DFT results

formula  system  functional  remark  potential energy relative to the slab at rest and the projectile at infinity [eV]
α-cristobalite SiO2(101) with 4.9 Si-H per nm²  one impact of a neutral 25 eV Ar atom, incident along the normal, on a line that passes 0.66 Å from H 0.8 Å above the top and 1.16 Å from Si 0.5 Å below the top, slab at 0 K, at the moment of the greatest force on the projectile  PBEsol on r2SCAN geometries  not checked against measurements; one trajectory, not a mean  12.76
Si(100)-(2×1) with 0.5 ML OH and 0.5 ML H, one of each on every dimer, OH on the same side of every dimer in the row  one impact of a neutral 25 eV Ar atom, incident along the normal, aimed at a point 0.1 Å from the highest Si atom, on a line that passes 0.97 Å from H 2.0 Å above the top and 0.73 Å from O 1.5 Å above the top, slab at 0 K, at the moment of the greatest force on the projectile  r²SCAN  not checked against measurements; one trajectory, not a mean  7.13
clean TiN(100)  one impact of a neutral 50 eV Ar atom, incident along the normal, aimed at a point 0.1 Å from the middle of the widest gap between the top atoms, on a line that passes 1.40 Å from N at the top and 1.58 Å from N at the top, slab at 0 K, at the moment of the greatest force on the projectile  r²SCAN  not checked against measurements; one trajectory, not a mean  20.83